Computed values

With HSEsol, we obtain for PbPd$_{5}$Ge (space group P4/mmm, No. 123) a lowest optical-branch frequency at the BZ center (negative for an imaginary mode) of 84.29 1/cm.
With PET-OMat-S (machine-learned potential), we obtain for ordered In$_{0.2}$Ga$_{0.8}$Sb$_{0.4}$As$_{0.6}$ (space group Imm2, No. 44) a lowest optical-branch frequency at the BZ center (negative for an imaginary mode) of 38.50 1/cm.
Calculations on ZnHg$_{2}$Cd$_{3}$S$_{6}$ (space group P3m1, No. 156) with DFT (r2SCAN) yield a lowest optical-branch frequency at the BZ center (negative for an imaginary mode) of 20.62 1/cm.
Calculations on NbTlLi$_{2}$O$_{4}$ (space group I$\bar{4}$2m, No. 121) with DFT-PBEsol yield a lowest optical-branch frequency at the BZ center (negative for an imaginary mode) of 86.93 1/cm, a direction-averaged optical dielectric constant of 4.482, a mean long-wavelength refractive index of 2.117 and a birefringence (n$_{e}$ − n$_{o}$) of 0.003.